gaseous OsMe2, name: dimethylosmium by ωB97M-V//ωB97X-D3(BJ) -> proportion of Os 5d character in the vertically ionised molecular orbital 57 %, proportion of Os 6s character in the vertically ionised molecular orbital 35 %, proportion of C 2p character in the vertically ionised molecular orbital 4 %, root-mean-square orbital radius r_rms of the electron removed by vertical ionization 1.5 Å
gaseous OsF3, name: osmium trifluoride by ωB97M-V//ωB97X-D3(BJ) -> proportion of Os 5d character in the vertically ionised molecular orbital 73 %, proportion of Os 6s character in the vertically ionised molecular orbital 24 %, root-mean-square orbital radius r_rms of the electron removed by vertical ionization 1.2 Å
gaseous OsO3, name: osmium trioxide by ωB97M-V//ωB97X-D3(BJ) -> proportion of Os 5d character in the vertically ionised molecular orbital 60 %, proportion of Os 6s character in the vertically ionised molecular orbital 25 %, proportion of O 2p character in the vertically ionised molecular orbital 14 %, root-mean-square orbital radius r_rms of the electron removed by vertical ionization 1.3 Å
gaseous OsH4, name: osmium tetrahydride by ωB97M-V//ωB97X-D3(BJ) -> proportion of Os 5d character in the vertically ionised molecular orbital 100 %, root-mean-square orbital radius r_rms of the electron removed by vertical ionization 1.1 Å